When ordered NaSn0.5Ge0.5Br3 (R3, No. 146) is calculated with r2SCAN (remark: doubtful: this method may have relaxed the cell to another structure than the given one), the lowest optical phonon at the zone centre (negative if imaginary) is 26.21 cm⁻¹.

When In2S (Cmcm) (-1.5% biaxial strain in the (001) plane) is calculated with HSE06, the lowest optical phonon at the zone centre (negative if imaginary) is -43.79 cm⁻¹.

We ran PBEsol on Sn2Pb3Se2Te3 (R3m) (-2.4% uniaxial strain along [1-100], other dimensions held) and found that its lowest optical phonon at the zone centre (negative if imaginary) is 34.86 cm⁻¹.

When SiGe (Pmma) is calculated with PBEsol, the lowest optical phonon at the zone centre (negative if imaginary) is 94.06 cm⁻¹, the mean lattice thermal conductivity at 300 K is 54.31 W/(m K) and the mean lattice thermal conductivity at 300 K with a single isotope of each element is 62.08 W/(m K).

When PdAu2Sn4 (R-3m) (+1% uniaxial strain along [0001]) is calculated with PET-MAD-S 1.6 (machine-learned potential), the lowest optical phonon at the zone centre (negative if imaginary) is 28.19 cm⁻¹.

When Sr2OsO6 (P-3, No. 147) is calculated with r2SCAN, the lowest optical phonon at the zone centre (negative if imaginary) is 82.38 cm⁻¹.

When Ni2CuAl (Pmmm, No. 47) is calculated with PBEsol, the lowest optical phonon at the zone centre (negative if imaginary) is 177.7 cm⁻¹, the electron-phonon coupling constant λ is 0.130 and the electrons' mean free path at 300 K is 22.06 nm.

When Sn2GeSi5 (P3m1) (-0.8% biaxial strain in the (0001) plane) is calculated with PET-OMat-S (machine-learned potential), the lowest optical phonon at the zone centre (negative if imaginary) is 45.41 cm⁻¹.

We ran PBEsol on Zr4CuZn (P4/mmm, No. 123) (lattice parameters set to Ti4CuZn values) and found that its lowest optical phonon at the zone centre (negative if imaginary) is 74.20 cm⁻¹.

We ran MACE-MPA-0 (machine-learned potential) on Ti2Te (P63/mmc, No. 194) (lattice parameters set to Pt2Te values) and found that its lowest optical phonon at the zone centre (negative if imaginary) is 43.27 cm⁻¹.

When V5Pd (Cmmm, No. 65) (pressure: 1.5 GPa) is calculated with MEAM (force field) (remark: doubtful: it relaxed to a cell whose proportions differ from the given one's by over 8%), the lowest optical phonon at the zone centre (negative if imaginary) is 141.4 cm⁻¹.

When CuSiO3 (copper metasilicate) (Pmma, No. 51) (under uniaxial strain of +1.5% in the [010] direction) is calculated with r2SCAN+D3(BJ) (remark: not the ground state), the lowest optical phonon at the zone centre (negative if imaginary) is 43.27 cm⁻¹.